Within DFT (r2SCAN), SrAuAl (space group P-6m2) is found to have a volume of 26 Å³ per atom.

Within DFT (r2SCAN), VO (space group Pmmn) is found to have a mean spins with what they induce (V) of 2.64 μB.

Within DFT (r2SCAN), LaCoGa4 (space group Pmma) is found to have a colour CIELAB (L*) of 81, a colour CIELAB (a*) of 1, a colour CIELAB (b*) of 4 and a colour CIELAB (C*) of 4.

Within DFT (r2SCAN), Ba3ZnNp2O9 (space group P-3m1) is found to have a nearest neighbours (Np–O) of 2.08 Å, a nearest neighbours (Zn–O) of 2.13 Å and a nearest neighbours (Ba–O) of 2.93 Å.

NiGe(BO3)2 (space group R-3) was studied in r²SCAN+U, where its other spins edge below the valence band top equals 0.13 eV and its other spins edge above the conduction band bottom equals 0.56 eV.

Within DFT (r2SCAN), Na3BiSc2Se6 (space group C2/m) is found to have a volume of 24 Å³ per atom.

Within DFT (r2SCAN), Sc3FeB7 (space group Cmcm) is found to have a resistivity times mean free path along worst axis of 42.5 ×10⁻¹⁶ Ω m² and a spin polarisation of current of 15 %.

SrAg2GeSe4 (space group I222) was studied in r²SCAN+rVV10, where its bulk modulus equals 44 GPa.